Calculated properties

Compound, Symmetry, Method, Mean atomic volume [Å^3/atom]
MgAu2GeS2Se2, C2, DFT-PBEsol, 23.2